The (112̄0) face of Bi₂CuCs₅ in R3̄m (film thickness 12.9 Å) was studied in HSE06, where its valence band maximum below the vacuum level equals 2.26 eV.
Within r²SCAN+SOC, a niobium substitutional on hafnium in Zr₇Hf₂ in P6̄2m (substituted fraction x = 1/6) is found to have an electronic density of states near the Fermi level (within about 0.4 eV) of 1.074 states/eV per atom.
Within r²SCAN+D3(BJ), Zr₂Hf₂S₇Se in Cm is found to have a formation energy per atom of -1.84 eV atom⁻¹.
The (100) face of IrSiTe in P2₁/c (film thickness 5.8 Å) was studied in HSE06, where its surface formation energy equals 0.90 J/m².